Simulation summary

Q: What does r2SCAN give for Pd1 Si1 Sr1 (P2₁3)?
A: The V/N is 23 A^3/atom.

Task: estimate the r2SCAN result for Ce₃CmO₈ (Pm-3m).
Answer: V/N 13 A^3/atom